Calculated properties

compound, space group, system, method, remark, isotropic ²⁹Si hyperfine coupling a [MHz], axial ²⁹Si hyperfine coupling b (A∥ = a + 2b) [MHz]
diamond cubic silicon, "Fd-3m, cubic", "substitutional palladium impurity (Pd(Si)), charge -1, spin 1/2, about C1 symmetry, nucleus: Si with 4 Si at 2.34 to 2.36 Å, 3.85 Å from the atom with the most spin", HSE06, "not the lowest state that a search found; the ground state is unsure; rough, as it's sensitive to the k-mesh; the isotropic part lacks core polarization", -24.8, -3.46